Simulation summary

monolayer MoSSe (Se-Mo-S from bottom to top) on monolayer MoSe2 with AbA CbC stacking, stacking notation starts at the bottom, capitals mark anions, common in-plane lattice imposed on the layers
functional: rev-vdW-DF2 with spin-orbit coupling
remark: not checked against measurements
computed bandgap energy: 1.24 eV

rock-salt-structured MgO with Mg-site Be substitution (12 in 16 f.u.), most stable arrangement identified, I4132 cell fully relaxed at 0 GPa
functional: DD-PBE0 on r2SCAN+rVV10 geometries
remark: not checked against measurements; the rock-salt cell is probably only metastable; the structure is a saddle, not a minimum
computed bandgap energy: 9.67 eV

In- and Ta-codoped o-ZrO2 (Pca2₁), In at 12.5% and Ta at 12.5% of the cation sublattice, 0 GPa, one Zr24In4Ta4O64 quasirandom supercell, lowest of the unconstrained ferroelectric switching paths found, 32 formula units
functional: HSE06 on r2SCAN+rVV10 geometries
computed bandgap energy (at the transition state): 5.48 eV

the 180° domain wall on (21-30) in wurtzite BN, an IDB* with a kink every 2½ cells, whose step moves those kinks, at +4% biaxial strain across the polar axis
functional: r2SCAN+rVV10
remark: not checked against measurements; small changes of the gap are unreliable
computed bandgap energy (of a single domain, on the supercell's k-mesh): 5.94 eV
computed bandgap energy (with the walls, on the supercell's k-mesh): 5.95 eV
ΔE_VBM relative to a single domain: -0.01 eV
conduction band edge relative to a single domain's: 0.00 eV

wurtzite GaN with Mg on 4.17% of the cation sites and Ti on 4.17% of the cation sites, stress-free, one quasi-random Ga44Mg2Ti2N48 cell, lowest unconstrained path found for polarization reversal in 48 formula units
functional: HSE06 on r2SCAN+rVV10 geometries
computed bandgap energy (at the transition state): 3.24 eV

(Sc, P) co-doped rutile TiO2 with 1 Sc and 1 P on Ti sites in 8 formula units, lowest-energy config. found, stress = 0, SG Cm
functional: r2SCAN+rVV10
remark: not checked against measurements
computed bandgap energy: 2.44 eV

an antiparallel bilayer of MoSi2N4 in AbBcBbA BaAcAaB stacking, sites lettered from the bottom, anions in capitals
functional: optB86b-vdW
remark: not checked against measurements
computed bandgap energy: 1.70 eV

rock-salt MgO with 2 Sr for Mg in 16 formula units, one quasi-random cell, stress-free, space group Fmmm
functional: DD-PBE0 on r2SCAN+rVV10 geometries
remark: not checked against measurements
computed bandgap energy: 6.99 eV

180° domain wall on the (010) plane of Pca2_1 HfO2, with the tetragonal pattern reversed and the polar layers shifted by half a cell, at -2% biaxial strain across the polar axis
functional: HSE06 on r2SCAN+rVV10 geometries
remark: not checked against measurements
computed bandgap energy (of a single domain, on the supercell's k-mesh): 6.11 eV
computed bandgap energy (with the walls, on the supercell's k-mesh): 5.25 eV
ΔE_VBM relative to a single domain: 0.56 eV
conduction band edge relative to a single domain's: -0.29 eV

wurtzite AlN alloyed with Zn and Si at 25% and 25% of the cation sites, respectively, no applied stress, one SQS realization with cell contents Al24Zn12Si12N48
functional: HSE06 hybrid DFT
remark: this method missed its lab check
computed bandgap energy (counting any defect levels): 3.65 eV

rock salt ZnO with uncompensated vacancies on 2.08% of the O sites, Zn48O47 supercell, cell shape and volume relaxed to zero stress
functional: HSE06 on r2SCAN+rVV10 geometries
remark: this method missed its lab check
computed bandgap energy (counting any defect levels): 1.63 eV

P21/c monoclinic phase of Hf0.5Zr0.5O2 with Ba dopants at 6.25% of cation sites and charge-neutralizing O vacancies at 3.12% of sites, -2% biaxial strain relative to the polar phase's (111) plane, lowest-energy orientation for this phase, one Hf15Zr15Ba2O62 SQS cell
functional: HSE06 on r2SCAN+rVV10 geometries
remark: not checked against measurements
computed bandgap energy (counting any defect levels): 5.27 eV

wurtzite GaN with Ca on 16.7% of the cation sites and Hf on 16.7% of the cation sites, (0001) film at 0% biaxial strain, one quasi-random Ga32Ca8Hf8N48 cell
functional: HSE06 on r2SCAN+rVV10 geometries
remark: this method missed its lab check
computed bandgap energy (counting any defect levels): 2.46 eV

t-phase Hf0.5Zr0.5O2 (P42/nmc) with 6.25% Ga (cation-site basis) and 1.56% compensating O vacancies (O-site basis), 0% biaxial strain relative to the polar phase's (111) plane, lowest-energy orientation for this phase, one Hf15Zr15Ga2O63 SQS cell
functional: HSE06 on r2SCAN+rVV10 geometries
remark: not checked against measurements; the tetragonal cell is distorted, and is tetragonal only on average
computed bandgap energy (counting any defect levels): 5.79 eV

monoclinic P21/c ZrO2 doped with 12.5% Ce on the cation sites, no applied stress, one SQS realization with cell contents Zr28Ce4O64
functional: HSE06 on r2SCAN+rVV10 geometries
remark: not checked against measurements
computed bandgap energy (counting any defect levels): 3.95 eV

monoclinic (P21/c) HfO2 with Al on 12.5% of the cation sites and compensating vacancies on 3.12% of the O sites, with the dopants clustered on neighbouring sites, Hf28Al4O62 supercell, cell shape and volume relaxed to zero stress
functional: DFT-LDA
remark: not checked against measurements
computed bandgap energy (counting any defect levels): 3.73 eV